Ag2AuTeSe3Br (space group Cm) / DFT-PBEsol / ΔE$_f$: -0.06 eV/atom
Al$_3$GaO$_{12}$Sc$_4$ (space group P$\bar{1}$) / DFT-r2SCAN / ΔE$_f$: -3.41 eV/atom